W2MoGe2Si4 [Cm], -4.5% uniaxial strain along [010] by rev-vdW-DF2 → D(E) averaged from about 0.2 eV below to about 0.2 eV above E$_{F}$ 0.212 states/eV per atom
Y2InGaO6 [P-6m2], on the lattice of Bi2InGaO6 by DFT-PBE → computed direct gap E$_{g}$,dir 1.917 eV
hexagonal ZnTe [P6$_{3}$mc], ε$_{biax}$ = +0.8% in the (0001) plane by DFT-PBE (remark: doubtful) → ε(0) 12 [measured: unstrained ZnTe (cubic, F-43m): static permittivity = 10.4 (300 K)]
Zn8S2Se3Te3 [Pm] by GLLB-SC → electron effective mass m* 0.12 m₀
GaAlAsSb [P3m1], ε$_{biax}$ = -1.5% in the (0001) plane by PBE+D3 (remark: without LO-TO splitting) → maximum zone-center phonon frequency (no LO-TO splitting) 359 1/cm
HfMoSeTe$_{3}$ [P3m1], ε$_{biax}$ = -1% in the (0001) plane by rev-vdW-DF2 → perpendicular strain ε$_{⊥}$ along the (0001) normal 1.056 %
TaPtSe4 [P2/m] by DFT-PBE → D(E) averaged from about 0.2 eV below to about 0.2 eV above E$_{F}$ 0.550 states/eV per atom
NbMo$_{3}$Te$_{8}$ [P$\bar{6}$m2] by DFT-r2SCAN (remark: doubtful: it includes the strain energy of another functional's geometry) → formation energy -0.4 eV per atom